Fe9AlGa2 (P-3m1) by mBEEF (remark: doubtful: it includes the strain energy of another functional's geometry) -> Fe3Ga–Fe3Al mixing energy (Pm-3m endmembers as reference) 1.333 meV atom⁻¹
RbCdIrCl6(11-20) surface (P312, no. 149), film thickness 6.5 Å by HSE -> calculated energy band gap 2.41 eV
BaOsTeO6 (P312, no. 149) by HSE03 -> calculated gap between the highest occupied and lowest unoccupied levels 1.158 eV, maximum local spin moment 1.576 Bohr magnetons
Nb2WSi4Ge2 (C2, no. 5) by PET-OMAD-S (machine-learned potential) -> compression modulus 172 GPa
HfWS4 (P21, no. 4) by PET-MAD-S 1.6 (machine-learned potential) -> formation energy -1.02 eV atom⁻¹
Rb2MnBr4 (I4/mmm, no. 139), Ba_Rb center, 1 out of 8 by GGA-PBEsol (remark: doubtful) -> total spin moment per cell 0.030 Bohr magnetons, maximum local spin moment 4.190 Bohr magnetons
zincblende Si0.5Ge0.5, Rh_Si center, 1 out of 16 by RS-DDH (remark: doubtful) -> total spin moment per cell 0.500 Bohr magnetons, maximum local spin moment 0.161 Bohr magnetons
BaIr4Si4(0 0 1) surface (I4/m, no. 87), film thickness 6.1 Å by LDA (remark: doubtful: it includes the strain energy of another functional's geometry) -> E_surf 1.96 J m-2
MoCr8(1 0 1) surface (I4/mmm, no. 139), film thickness 8.1 Å by GGA-PBEsol -> WF 4.18 eV
TaPd (P4/nmm) by GGA-PBEsol -> mean density of states in a window of roughly ±0.4 eV centred on E_F 0.610 states/eV per atom
VNi12Sb3 (P4/mmm), Al substituting for Ni (site 5 of 5), 8.33% Al by r²SCAN+rVV10 -> mean density of states in a window of roughly ±0.4 eV centred on E_F 0.725 states/eV per atom
Au3Ga2Al(0 0 1) surface (Pmmn, no. 59), film thickness 10.5 Å by MACE-MPA-0 (machine-learned potential) -> E_surf 0.57 J m-2
VNi, (110) slab, approximately 9 Å thick, {100} in cubic notation, with platinum replacing the outermost nickel by r²SCAN -> mean density of states in a window of roughly ±0.2 eV centred on E_F 1.117 states/eV per atom
Sc3AsTe3(0 1 0) surface (P21/m, no. 11), film thickness 3.9 Å by MS-PBEl -> calculated energy band gap 1.09 eV
Nb5Si3 (P63/mcm), Cd substituting for Nb (8-fold site), 1 in 20 by PET-OMat-S (machine-learned potential) -> substitution energy 2.46 eV
Y2NiPd7P4 (C2/m, no. 12), dopants far apart by BLYP -> mean density of states in a window of roughly ±0.4 eV centred on E_F 0.426 states/eV per atom
WTi2SiC4 (Pm, no. 6), Vac_C (q = 0) center (next to 2 Si and 2 W), 32 atoms/cell by r²SCAN -> mean density of states in a window of roughly ±0.4 eV centred on E_F 0.350 states/eV per atom
Co2AgAl(11-20) surface (P-6m2, no. 187), film thickness 6.7 Å by HSE -> calculated energy band gap 0.00 eV
W6Mo(1 0 0) surface (I4/mmm, no. 139), film thickness 6.3 Å by GGA-PBEsol -> E_surf 4.22 J m-2
tetraberyllium boride (Be4B) (P4/nmm, no. 129), Vac_B (q = 0) center, 40 atoms/cell by r²SCAN -> average outward relaxation of the first-neighbor shell around the defect 0.050 Å, largest displacement magnitude among host-lattice atoms 0.143 Å
InSbTe3 (Pnma, no. 62), two-dimensional structure, 2L by HSE06+D3(BJ) -> E_vac − E_VBM 5.27 eV
Y4Ga2N(0 0 1) surface (I4/mmm, no. 139), film thickness 7.4 Å by r²SCAN -> mean density of states in a window of roughly ±0.2 eV centred on E_F 0.522 states/eV per atom
Co2WGe2 (Fmmm, no. 69) by HSE -> calculated energy band gap 0.00 eV
Hf4NbC2N3(0 1 0) surface (Cm, no. 8), film thickness 6.8 Å by GGA-PBEsol -> E_surf 1.73 J m-2